hydroxylated wurtzite ZnO(0001), with 5.6 bridging OH per nm², Si atom (bonded to 2 H and 2 I, and to O of the surface) of intact adsorbed SiH2I2, coverage 0.92 per nm² by r2SCAN on r2SCAN+rVV10 geometries (remark: the slab has an unscreened polarization field; at best metastable, as a reacted form is lower; a bond of the surface opens) -> net Bader charge of the silicon atom in the ground state 2.50 e, net Bader charge of the core-ionized silicon atom, core-hole charge included 1.61 e, number of electrons gained by the adsorbate on core-hole formation from Bader analysis, which overestimates the charge transfer 0.30
o-hafnium oxide (space group Pca2₁), missing O atom neighboring Sr replacing Hf, in its lowest form at each charge by HSE06 (remark: the supercell may bias an open shell's anisotropy; not checked against measurements) -> Fermi level above EV at which the stable charge state changes between 0 and -1, for a hydrostatic volume change of -1.5% 4.302 eV, Fermi level above EV at which the stable charge state changes between 0 and -1, for a hydrostatic volume change of +1.5% 4.291 eV, (0/-1) charge transition level above the VBM at -2% biaxial strain in the (001) plane 4.344 eV, (0/-1) charge transition level above the VBM at +2% biaxial strain in the (001) plane 4.254 eV, defect level E(0/-1) − Ev, uniaxially stressed along [100] to -1% strain 4.268 eV, defect level E(0/-1) − Ev, uniaxially stressed along [100] to +1% strain 4.319 eV